Compound; System; Method; Remark; Result
gas-phase oxidative addition TaHCp2 + Si2H6 → TaH(SiH3)2Cp2; -; transition-state theory with Eckart tunneling on PW6B95-D3(BJ)//ωB97X-D3(BJ); "the same calculation in ωB97M-V missed its lab check on rates; spin-contaminated; needs a change of spin, so may be far slower; may be far slower at low pressure; strong spin-orbit coupling is left out"; "log10 of the high-pressure-limit rate constant (cm³ molecule⁻¹ s⁻¹) for the singlet pathway at 100 °C -17.1; log10 of the high-pressure-limit rate constant (cm³ molecule⁻¹ s⁻¹) for the singlet pathway at 200 °C -16.7; log10 of the high-pressure-limit rate constant (cm³ molecule⁻¹ s⁻¹) for the singlet pathway at 300 °C -16.4; log10 of the high-pressure-limit rate constant (cm³ molecule⁻¹ s⁻¹) for the singlet pathway at 400 °C -16.1"
the gas-phase protolysis SiH3CH3 + H2 → SiH4 + CH4; -; transition-state theory with Eckart tunneling on r2SCAN-D4//ωB97X-D3(BJ); the same calculation in ωB97M-V missed its lab check on rates; "log₁₀[k∞(100 °C)/(cm³ molec⁻¹ s⁻¹)] -51.0; log₁₀[k∞(200 °C)/(cm³ molec⁻¹ s⁻¹)] -43.1; log₁₀[k∞(300 °C)/(cm³ molec⁻¹ s⁻¹)] -37.7; log₁₀[k∞(400 °C)/(cm³ molec⁻¹ s⁻¹)] -33.9"
gas-phase reaction Si(NH2)3(OCH3) + NH3 → Si(NH2)4 + CH3OH; -; transition-state theory with Eckart tunneling on PBE0-D3(BJ)//ωB97X-D3(BJ); the same calculation in ωB97M-V missed its lab check on rates; "log₁₀[k∞(100 °C)/(cm³ molec⁻¹ s⁻¹)] -29.2; log₁₀[k∞(200 °C)/(cm³ molec⁻¹ s⁻¹)] -26.1; log₁₀[k∞(300 °C)/(cm³ molec⁻¹ s⁻¹)] -24.0; log₁₀[k∞(400 °C)/(cm³ molec⁻¹ s⁻¹)] -22.5"
gas-phase oxidative addition WCp2 + HF → WHCp2F; -; transition-state theory with Eckart tunneling on PBE0-D3(BJ)//ωB97X-D3(BJ); "the same calculation in ωB97M-V missed its lab check on rates; needs a change of spin, so may be far slower; may be far slower at low pressure; a path in another spin may be far faster; strong spin-orbit coupling is left out"; "base-10 logarithm of the bimolecular rate constant in cm³ molecule⁻¹ s⁻¹ for the triplet path at 100 °C in the high-pressure limit -21.4; base-10 logarithm of the bimolecular rate constant in cm³ molecule⁻¹ s⁻¹ for the triplet path at 200 °C in the high-pressure limit -19.6; base-10 logarithm of the bimolecular rate constant in cm³ molecule⁻¹ s⁻¹ for the triplet path at 300 °C in the high-pressure limit -18.3; base-10 logarithm of the bimolecular rate constant in cm³ molecule⁻¹ s⁻¹ for the triplet path at 400 °C in the high-pressure limit -17.4"
gas-phase protolysis Nb((CH3)3CN)(N(CH3)2)3 + CH3OH → Nb((CH3)3CN)(N(CH3)2)2(CH3O) + HN(CH3)2; -; transition-state theory with Eckart tunneling on PBE0-D3(BJ)//ωB97X-D3(BJ); "the same calculation in ωB97M-V missed its lab check on rates; overstated, as the saddle lies below the reactants"; "log₁₀[k∞(100 °C)/(cm³ molec⁻¹ s⁻¹)] -11.8; log₁₀[k∞(200 °C)/(cm³ molec⁻¹ s⁻¹)] -12.5; log₁₀[k∞(300 °C)/(cm³ molec⁻¹ s⁻¹)] -12.8; log₁₀[k∞(400 °C)/(cm³ molec⁻¹ s⁻¹)] -13.1"
gas-phase reaction GeH4 + CH3CH2OH → GeH3OCH2CH3 + H2; -; transition-state theory with Eckart tunneling on PBE0-D3(BJ)//ωB97X-D3(BJ); the same calculation in ωB97M-V missed its lab check on rates; "log₁₀[k∞(100 °C)/(cm³ molec⁻¹ s⁻¹)] -35.9; log₁₀[k∞(200 °C)/(cm³ molec⁻¹ s⁻¹)] -31.2; log₁₀[k∞(300 °C)/(cm³ molec⁻¹ s⁻¹)] -28.0; log₁₀[k∞(400 °C)/(cm³ molec⁻¹ s⁻¹)] -25.7"
gas-phase reaction IrCl3 + H2O2 → Ir(OOH)Cl2 + HCl; -; transition-state theory with Eckart tunneling on ωB97M-V//ωB97X-D3(BJ); "this method missed its lab check on rates; overstated, as the saddle lies below the reactants; strong spin-orbit coupling is left out"; "log₁₀[k∞(100 °C)/(cm³ molec⁻¹ s⁻¹)] -11.5; log₁₀[k∞(200 °C)/(cm³ molec⁻¹ s⁻¹)] -11.9; log₁₀[k∞(300 °C)/(cm³ molec⁻¹ s⁻¹)] -12.2; log₁₀[k∞(400 °C)/(cm³ molec⁻¹ s⁻¹)] -12.5"
gas-phase protolysis Ni(CH2CHCH2)Cp + CH3CH(CH3)OH → Ni(CH3CH(CH3)O)Cp + CH3CHCH2; -; transition-state theory with Eckart tunneling on ωB97M-V//ωB97X-D3(BJ); "this method missed its lab check on rates; needs a change of spin, so may be far slower; another path, which needs no crossing of spins, may set the rate"; "base-10 logarithm of the bimolecular rate constant in cm³ molecule⁻¹ s⁻¹ for the triplet path at 100 °C in the high-pressure limit -22.3; base-10 logarithm of the bimolecular rate constant in cm³ molecule⁻¹ s⁻¹ for the triplet path at 200 °C in the high-pressure limit -20.8; base-10 logarithm of the bimolecular rate constant in cm³ molecule⁻¹ s⁻¹ for the triplet path at 300 °C in the high-pressure limit -19.7; base-10 logarithm of the bimolecular rate constant in cm³ molecule⁻¹ s⁻¹ for the triplet path at 400 °C in the high-pressure limit -18.9"
gas-phase reaction MoOCl4 + PH3 → MoO(PH2)Cl3 + HCl; -; transition-state theory with Eckart tunneling on CCSD(T)//ωB97X-D3(BJ); "the same calculation in ωB97M-V missed its lab check on rates; its basis overbinds saddles with such heavy atoms, so the barrier is probably too low"; "log₁₀[k∞(100 °C)/(cm³ molec⁻¹ s⁻¹)] -22.0; log₁₀[k∞(200 °C)/(cm³ molec⁻¹ s⁻¹)] -20.2; log₁₀[k∞(300 °C)/(cm³ molec⁻¹ s⁻¹)] -19.0; log₁₀[k∞(400 °C)/(cm³ molec⁻¹ s⁻¹)] -18.1"
ligand redistribution WH3F3(g) + SiH4(g) → WH4F2(g) + SiH3F(g); -; transition-state theory with Eckart tunneling on CCSD(T)//ωB97X-D3(BJ); "not checked against measurements; its basis overbinds saddles with such heavy atoms, so the barrier is probably too low"; "log₁₀[k∞(100 °C)/(cm³ molec⁻¹ s⁻¹)] -19.2; log₁₀[k∞(200 °C)/(cm³ molec⁻¹ s⁻¹)] -18.0; log₁₀[k∞(300 °C)/(cm³ molec⁻¹ s⁻¹)] -17.2; log₁₀[k∞(400 °C)/(cm³ molec⁻¹ s⁻¹)] -16.6"
gas-phase oxidative addition Pt(CH3)2(COD) + N2H4 → Pt(CH3)2(NH2)2(COD); cod: 1,5-cyclooctadiene; transition-state theory with Eckart tunneling on r2SCAN-D4//ωB97X-D3(BJ); "the same calculation in ωB97M-V missed its lab check on rates; spin-contaminated; may be far slower at low pressure"; "log₁₀[k∞(100 °C)/(cm³ molec⁻¹ s⁻¹)] -46.5; log₁₀[k∞(200 °C)/(cm³ molec⁻¹ s⁻¹)] -39.6; log₁₀[k∞(300 °C)/(cm³ molec⁻¹ s⁻¹)] -35.1; log₁₀[k∞(400 °C)/(cm³ molec⁻¹ s⁻¹)] -31.9"
the gas-phase protolysis Al(C2H5)3 + HBr → Al(C2H5)2Br + C2H6; -; transition-state theory with Eckart tunneling on CCSD(T)//ωB97X-D3(BJ); "the same calculation in ωB97M-V missed its lab check on rates; overstated, as the saddle lies below the reactants; its basis overbinds saddles with such heavy atoms, so the barrier is probably too low"; "log₁₀[k∞(100 °C)/(cm³ molec⁻¹ s⁻¹)] -12.9; log₁₀[k∞(200 °C)/(cm³ molec⁻¹ s⁻¹)] -13.0; log₁₀[k∞(300 °C)/(cm³ molec⁻¹ s⁻¹)] -13.0; log₁₀[k∞(400 °C)/(cm³ molec⁻¹ s⁻¹)] -13.0"
ligand redistribution ZrCl4(g) + BBr3(g) → ZrBrCl3(g) + BBr2Cl(g); -; transition-state theory with Eckart tunneling on ωB97M-V//ωB97X-D3(BJ); not checked against measurements; "log₁₀[k∞(100 °C)/(cm³ molec⁻¹ s⁻¹)] -16.0; log₁₀[k∞(200 °C)/(cm³ molec⁻¹ s⁻¹)] -15.7; log₁₀[k∞(300 °C)/(cm³ molec⁻¹ s⁻¹)] -15.6; log₁₀[k∞(400 °C)/(cm³ molec⁻¹ s⁻¹)] -15.4"
gas-phase reaction Ga(CH3O)(CH3)2 + CH3OH → Ga(CH3O)2(CH3) + CH4; -; transition-state theory with Eckart tunneling on ωB97M-V//ωB97X-D3(BJ); this method missed its lab check on rates; "log₁₀[k∞(100 °C)/(cm³ molec⁻¹ s⁻¹)] -21.5; log₁₀[k∞(200 °C)/(cm³ molec⁻¹ s⁻¹)] -20.1; log₁₀[k∞(300 °C)/(cm³ molec⁻¹ s⁻¹)] -19.1; log₁₀[k∞(400 °C)/(cm³ molec⁻¹ s⁻¹)] -18.4"
gas-phase reaction Si(CH3)(OCH3)3 + CH3OH → Si(OCH3)4 + CH4; -; transition-state theory with Eckart tunneling on r2SCAN-D4//ωB97X-D3(BJ); the same calculation in ωB97M-V missed its lab check on rates; "log₁₀[k∞(100 °C)/(cm³ molec⁻¹ s⁻¹)] -35.9; log₁₀[k∞(200 °C)/(cm³ molec⁻¹ s⁻¹)] -31.7; log₁₀[k∞(300 °C)/(cm³ molec⁻¹ s⁻¹)] -28.8; log₁₀[k∞(400 °C)/(cm³ molec⁻¹ s⁻¹)] -26.8"
ligand redistribution GaH(CH3)2(g) + SiH4(g) → GaH2(CH3)(g) + SiH3CH3(g); -; transition-state theory with Eckart tunneling on CCSD(T)//ωB97X-D3(BJ); "not checked against measurements; its basis overbinds saddles with such heavy atoms, so the barrier is probably too low"; "log₁₀[k∞(100 °C)/(cm³ molec⁻¹ s⁻¹)] -30.2; log₁₀[k∞(200 °C)/(cm³ molec⁻¹ s⁻¹)] -26.6; log₁₀[k∞(300 °C)/(cm³ molec⁻¹ s⁻¹)] -24.3; log₁₀[k∞(400 °C)/(cm³ molec⁻¹ s⁻¹)] -22.7"
the gas-phase protolysis Si(OCH3)2(OH)2 + H2O → Si(OCH3)(OH)3 + CH3OH; -; transition-state theory with Eckart tunneling on PBE0-D3(BJ)//ωB97X-D3(BJ); the same calculation in ωB97M-V missed its lab check on rates; "log₁₀[k∞(100 °C)/(cm³ molec⁻¹ s⁻¹)] -25.5; log₁₀[k∞(200 °C)/(cm³ molec⁻¹ s⁻¹)] -23.3; log₁₀[k∞(300 °C)/(cm³ molec⁻¹ s⁻¹)] -21.8; log₁₀[k∞(400 °C)/(cm³ molec⁻¹ s⁻¹)] -20.7"
the gas-phase protolysis SiH2I2 + CH3CH(CH3)OH → SiHI2OCH(CH3)2 + H2; -; transition-state theory with Eckart tunneling on PBE0-D3(BJ)//ωB97X-D3(BJ); the same calculation in ωB97M-V missed its lab check on rates; "log₁₀[k∞(100 °C)/(cm³ molec⁻¹ s⁻¹)] -28.8; log₁₀[k∞(200 °C)/(cm³ molec⁻¹ s⁻¹)] -26.2; log₁₀[k∞(300 °C)/(cm³ molec⁻¹ s⁻¹)] -24.4; log₁₀[k∞(400 °C)/(cm³ molec⁻¹ s⁻¹)] -23.1"
gas-phase ligand exchange via proton transfer NbI5 + HN(CH3)2 → Nb(N(CH3)2)I4 + HI; -; transition-state theory with Eckart tunneling on ωB97M-V//ωB97X-D3(BJ); "this method missed its lab check on rates; one step's saddle wasn't found in DFT"; "log₁₀[k∞(100 °C)/(cm³ molec⁻¹ s⁻¹)] -16.5; log₁₀[k∞(200 °C)/(cm³ molec⁻¹ s⁻¹)] -16.1; log₁₀[k∞(300 °C)/(cm³ molec⁻¹ s⁻¹)] -15.8; log₁₀[k∞(400 °C)/(cm³ molec⁻¹ s⁻¹)] -15.6"
ligand redistribution Pt(CH2CHCH2)2(g) + GeH4(g) → PtH(CH2CHCH2)(g) + GeH3CH2CHCH2(g); -; transition-state theory with Eckart tunneling on ωB97M-V//ωB97X-D3(BJ); not checked against measurements; "log₁₀[k∞(100 °C)/(cm³ molec⁻¹ s⁻¹)] -24.9; log₁₀[k∞(200 °C)/(cm³ molec⁻¹ s⁻¹)] -22.4; log₁₀[k∞(300 °C)/(cm³ molec⁻¹ s⁻¹)] -20.8; log₁₀[k∞(400 °C)/(cm³ molec⁻¹ s⁻¹)] -19.7"
the gas-phase ligand exchange NbBr5 + SiH2Cl2 → NbHBr4 + SiHBrCl2; -; transition-state theory with Eckart tunneling on PW6B95-D3(BJ)//ωB97X-D3(BJ); not checked against measurements; "log₁₀[k∞(100 °C)/(cm³ molec⁻¹ s⁻¹)] -23.0; log₁₀[k∞(200 °C)/(cm³ molec⁻¹ s⁻¹)] -21.4; log₁₀[k∞(300 °C)/(cm³ molec⁻¹ s⁻¹)] -20.4; log₁₀[k∞(400 °C)/(cm³ molec⁻¹ s⁻¹)] -19.6"
gas-phase reaction Ni(CH2CHCH2)2 + PH3 → Ni(CH2CHCH2)(PH2) + CH3CHCH2; -; transition-state theory with Eckart tunneling on r2SCAN-D4//ωB97X-D3(BJ); the same calculation in ωB97M-V missed its lab check on rates; "log₁₀[k∞(100 °C)/(cm³ molec⁻¹ s⁻¹)] -22.1; log₁₀[k∞(200 °C)/(cm³ molec⁻¹ s⁻¹)] -20.2; log₁₀[k∞(300 °C)/(cm³ molec⁻¹ s⁻¹)] -18.9; log₁₀[k∞(400 °C)/(cm³ molec⁻¹ s⁻¹)] -18.0"
gas-phase abstraction Mo(PhEt)2 + CH3 → Mo(cyclo[C(CH2CH2)CHCHCHCHCH])(PhEt) + CH4; PhEt: ethylbenzene; transition-state theory with Eckart tunneling on PW6B95-D3(BJ)//ωB97X-D3(BJ); not checked against measurements; "log₁₀[k∞(100 °C)/(cm³ molec⁻¹ s⁻¹)] -17.8; log₁₀[k∞(200 °C)/(cm³ molec⁻¹ s⁻¹)] -16.8; log₁₀[k∞(300 °C)/(cm³ molec⁻¹ s⁻¹)] -16.1; log₁₀[k∞(400 °C)/(cm³ molec⁻¹ s⁻¹)] -15.6"
ligand redistribution ZnCl2(g) + SiH(CH3)3(g) → ZnHCl(g) + SiCl(CH3)3(g); -; transition-state theory with Eckart tunneling on ωB97M-V//ωB97X-D3(BJ); not checked against measurements; "log₁₀[k∞(100 °C)/(cm³ molec⁻¹ s⁻¹)] -24.4; log₁₀[k∞(200 °C)/(cm³ molec⁻¹ s⁻¹)] -22.1; log₁₀[k∞(300 °C)/(cm³ molec⁻¹ s⁻¹)] -20.6; log₁₀[k∞(400 °C)/(cm³ molec⁻¹ s⁻¹)] -19.5"
gas-phase ligand exchange Ti(CH3)2Cp2 + SiH2Cl2 → Ti(CH3)Cp2Cl + SiH2ClCH3; -; transition-state theory with Eckart tunneling on PBE0-D3(BJ)//ωB97X-D3(BJ); "not checked against measurements; part of the path wasn't followed, so the barrier may be higher"; "log₁₀[k∞(100 °C)/(cm³ molec⁻¹ s⁻¹)] -21.8; log₁₀[k∞(200 °C)/(cm³ molec⁻¹ s⁻¹)] -20.5; log₁₀[k∞(300 °C)/(cm³ molec⁻¹ s⁻¹)] -19.6; log₁₀[k∞(400 °C)/(cm³ molec⁻¹ s⁻¹)] -19.0"
the gas-phase silylation Mo(N(CH3)2)4 + SiH2Cl2 → Mo(N(CH3)2)3(SiHCl2) + HN(CH3)2; -; transition-state theory with Eckart tunneling on ωB97M-V//ωB97X-D3(BJ); "not checked against measurements; part of the path wasn't followed, so the barrier may be higher"; "log₁₀[k∞(100 °C)/(cm³ molec⁻¹ s⁻¹)] -28.4; log₁₀[k∞(200 °C)/(cm³ molec⁻¹ s⁻¹)] -25.5; log₁₀[k∞(300 °C)/(cm³ molec⁻¹ s⁻¹)] -23.7; log₁₀[k∞(400 °C)/(cm³ molec⁻¹ s⁻¹)] -22.3"
gas-phase reaction TiBr2I2 + HI → TiBrI3 + HBr; -; transition-state theory with Eckart tunneling on ωB97M-V//ωB97X-D3(BJ); this method missed its lab check on rates; "log₁₀[k∞(100 °C)/(cm³ molec⁻¹ s⁻¹)] -23.7; log₁₀[k∞(200 °C)/(cm³ molec⁻¹ s⁻¹)] -21.4; log₁₀[k∞(300 °C)/(cm³ molec⁻¹ s⁻¹)] -19.9; log₁₀[k∞(400 °C)/(cm³ molec⁻¹ s⁻¹)] -18.8"
gas-phase abstraction Ir(cod)Cp + H → Ir(cyclo[CH2CH2CHCHCH2CHCHCH])Cp + H2; cod: 1,5-cyclooctadiene; transition-state theory with Eckart tunneling on PBE0-D3(BJ)//ωB97X-D3(BJ); not checked against measurements; "log₁₀[k∞(100 °C)/(cm³ molec⁻¹ s⁻¹)] -11.3; log₁₀[k∞(200 °C)/(cm³ molec⁻¹ s⁻¹)] -11.1; log₁₀[k∞(300 °C)/(cm³ molec⁻¹ s⁻¹)] -11.0; log₁₀[k∞(400 °C)/(cm³ molec⁻¹ s⁻¹)] -10.9"
ligand redistribution TiF4(g) + SnCl4(g) → TiClF3(g) + SnCl3F(g); -; transition-state theory with Eckart tunneling on CCSD(T)//ωB97X-D3(BJ); "not checked against measurements; its basis overbinds saddles with such heavy atoms, so the barrier is probably too low"; "log₁₀[k∞(100 °C)/(cm³ molec⁻¹ s⁻¹)] -17.7; log₁₀[k∞(200 °C)/(cm³ molec⁻¹ s⁻¹)] -16.9; log₁₀[k∞(300 °C)/(cm³ molec⁻¹ s⁻¹)] -16.4; log₁₀[k∞(400 °C)/(cm³ molec⁻¹ s⁻¹)] -16.0"
gas-phase chlorination of allyl(dicarbonyl)cyclopentadienylmolybdenum by TiCl4, giving dicarbonylchlorido(cyclopentadienyl)molybdenum and Ti(CH2CHCH2)Cl3; -; transition-state theory with Eckart tunneling on ωB97M-V//ωB97X-D3(BJ); not checked against measurements; "log₁₀[k∞(100 °C)/(cm³ molec⁻¹ s⁻¹)] -34.0; log₁₀[k∞(200 °C)/(cm³ molec⁻¹ s⁻¹)] -30.1; log₁₀[k∞(300 °C)/(cm³ molec⁻¹ s⁻¹)] -27.5; log₁₀[k∞(400 °C)/(cm³ molec⁻¹ s⁻¹)] -25.7"
gas-phase reaction SiCl(CH3)3 + SiH3NHSiH3 → Si(CH3)3(N(SiH3)2) + HCl; "second reactant: a molecular model of an imide bridge; surface modeled: silicon nitride"; transition-state theory with Eckart tunneling on r2SCAN-D4//ωB97X-D3(BJ); not checked against measurements; log₁₀[k∞(100 °C)/(cm³ molec⁻¹ s⁻¹)] -33.3
formation of OsO3(CH3O)(OH) from OsO4 and CH3OH via gas-phase addition; -; transition-state theory with Eckart tunneling on PW6B95-D3(BJ)//ωB97X-D3(BJ); "not checked against measurements; may be far slower at low pressure"; "log₁₀[k∞(100 °C)/(cm³ molec⁻¹ s⁻¹)] -27.5; log₁₀[k∞(200 °C)/(cm³ molec⁻¹ s⁻¹)] -24.6; log₁₀[k∞(300 °C)/(cm³ molec⁻¹ s⁻¹)] -22.7; log₁₀[k∞(400 °C)/(cm³ molec⁻¹ s⁻¹)] -21.3"